Simulation summary

Formula & Space group & Case & Theory & Remark & Result \\
\hline
RuFe4B2P & I4/mcm & - & PBE & - & volume 10.0 Å³/atom \\
IrCoAl₂ & Fm-3m, #225 & +2% [111] uniaxial strain, lateral dimensions fixed & PBE & - & density of states within about 0.2 eV of the Fermi level 0.403 states/eV per atom; mean Fermi velocity 3.496 10⁵ m/s \\
Na₃CaBiSe₄ & P-43m, #215 & - & SevenNet-l3i5 (machine-learned potential) & without LO-TO splitting & highest zone-center phonon frequency 231 cm-1 \\
CrTaTe₄ & P2/m, #10 & in the ferromagnetic phase & HSE06 & - & net magnetic moment 0.48 μB/atom \\
alpha-CsPbBr₃ & - & - & GW (G0W0@LDA) & - & computed band gap 2.80 eV \\
hexagonal-diamond Ge & - & ε_biax = +3.6% in the (10-10) plane & r2SCAN & - & lowest optical phonon at the zone centre (negative if imaginary) 62.29 cm⁻¹ \\
2H-CuScO2 & P63/mmc & - & PBEsol & without LO-TO splitting & highest zone-center phonon frequency 740 cm-1 \\
Fe₂SiSn₂ & Cmce, #64 & - & PBE & - & volume 16.3 Å³/atom \\